First-principles data

HISS predicts that La on Hf's site near the interface of monoclinic HfO2(001) on amorphous SiO2 (distance from interface 2 into m-HfO₂: 0.9 Å, site bonded to 7 oxygen atoms) (remark: one site in one model; shallow levels aren't counted) has a stable charge q for EF at the VBM of monoclinic HfO₂ of 1 e and a stable charge with the Fermi level at the CBM of monoclinic HfO₂ of -1 e.